First-principles data

adsorbed magnesium cluster of 2 atoms on clean α-Al2O3(0001), lowest-energy flat-lying configuration by r2SCAN+rVV10 -> minimum intra-cluster Mg-Mg bond length 3.08 Å, shortest distance to a surface O atom 2.04 Å, net Bader charge of the cluster 2.68 e, Hirshfeld net spin population N↑ − N↓ of the cluster 0.4 μ_B, adhesion energy from a single-point free-cluster reference at the supported geometry (positive if bound) 3.07 eV
adsorbed magnesium cluster of 3 atoms on single-layer WSe2, lowest-energy flat-lying configuration by r2SCAN+rVV10 -> minimum intra-cluster Mg-Mg bond length 3.07 Å, shortest distance to a surface Se atom 2.94 Å, net Bader charge of the cluster 1.51 e, Hirshfeld net spin population N↑ − N↓ of the cluster 0.0 μ_B, adhesion energy from a single-point free-cluster reference at the supported geometry (positive if bound) 1.27 eV